Crystal, Case, Method, Remark, Adsorption energy E_ads before reaction (negative = exothermic) [eV], Relative energy of the separated products (separated reactants = 0) [eV], net energy change from separated reactants to separated products at the best site located [eV], Reaction energy before product desorption (relative to isolated reactants) [eV], Desorption energy E_des of the volatile product [eV]
(101)-oriented α-cristobalite SiO2 with 4.9 single surface silanol groups per square nanometer, "etch step (*NH)SiF3 + HF(g) → *NH2 + SiF4(g) (HF breaking the last Si-N back bond), A_cell = 1.63 nm²", HSE06-D3(BJ)//r2SCAN+rVV10, not checked against measurements; the reference surface relaxed to a lower form, -0.56, -0.30, -0.44, -0.63, 0.33